CoCp(CO)2 adsorbed on bare InP(110), coverage 0.68 per nm², intact by r²SCAN+rVV10 (remark: this method missed its lab check) → adsorption energy, defined as E(adsorbate/surface) − E(surface) − E(free adsorbate) -1.00 eV
I(ads) as an atomic adsorbate on Al-terminated Ni2Al3(10-11) by optB88-vdW//rev-vdW-DF2 (remark: the same calculation in rev-vdW-DF2 missed its lab check) → energy of adsorption (negative = exothermic) -3.36 eV, formation energy referenced to gas-phase HI and H2 -2.29 eV
PH3 adsorbed on Co(0001), with a full layer of H in fcc hollows, coverage 1.19 per nm², intact by rev-vdW-DF2 (remark: not checked against measurements) → adsorption energy, defined as E(adsorbate/surface) − E(surface) − E(free adsorbate) -0.23 eV
TiF4 adsorbed on Al-terminated γ-TiAl(110) precovered with 17.5 F per nm², surface cell area 1.37 nm² by r²SCAN+rVV10//rev-vdW-DF2 (remark: the same calculation in rev-vdW-DF2 missed its lab check on clean surfaces; the surface itself rearranges; the layer rearranges into a lower form than its reference; an adsorbed state may be short-lived; the layer has a lower arrangement that the search missed; the search may have missed a lower arrangement of the layer; may include a further rebuilding of the surface; the slab's lower magnetic state isn't used) → energy of adsorption (negative = exothermic) -0.44 eV